Computed values

1. rutile (TiO2), (Al_Ti + H_i) complex, charge -1, spin 1/2, about C1 symmetry, nucleus: Ti with 6 O at 1.97 to 2.04 Å, with the most spin: r²SCAN on HSE06 geometries (remark: not checked against measurements) quadrupole coupling eQVzz/h of ⁴⁷Ti 12.7 MHz
2. monoclinic ZrO2 (P2_1/c), (Ti_Zr + O_i) complex, charge -1, spin 1/2, about C1 symmetry, nucleus: Ti with 7 O at 1.84 to 2.61 Å, part of the defect, 3.64 Å from the atom with the most spin: r²SCAN on HSE06 geometries (remark: not checked against measurements; this charge is never the stable one; the sign means little, as η is near 1) quadrupole coupling eQVzz/h of ⁴⁷Ti -25.5 MHz
3. antiferrodistortive SrTiO3, Mo_Ti, charge -1, spin 3/2, about C4h symmetry, nucleus: Ti with 6 O at 1.88 to 1.99 Å, 3.9 Å from the atom with the most spin, mean of 6 alike: PBEsol on HSE06 geometries (remark: not checked against measurements; some of the distortion may be the host's own) quadrupole coupling eQVzz/h of ⁴⁷Ti -9.83 MHz
4. wurtzite AlN, (Ti_Al + Zn_Al) complex, charge +1, spin 1/2, about Cs symmetry, nucleus: Ti with 4 N at 1.89 to 1.93 Å, part of the defect, 4.95 Å from the atom with the most spin: HSE06 (remark: not checked against measurements) quadrupole coupling eQVzz/h of ⁴⁷Ti 11.6 MHz, field-gradient asymmetry η 0.35